According to r2SCAN+rVV10, Mn4Fe3S8 (I-4m2) has a volume of 20.4 Å³ per atom.

According to r2SCAN+U+rVV10, rhombohedral WCr2Ra3O9 (R-3m) has a largest atomic moment of 2.29 μB, a magnetisation of 0.00 T and a lead of parallel spins over the best other order of -120.9 meV per magnetic atom.

According to LAK, hexagonal potassium phosphide (K3P) (P6_3/mmc) has a volume of 34.2 Å³ per atom.

At the r2SCAN level, orthorhombic MnCs2Te2 (Ibam) shows a largest atomic moment of 4.35 μB, a magnetisation of 0.00 T and a lead of parallel spins over the best other order of -86 meV per magnetic atom.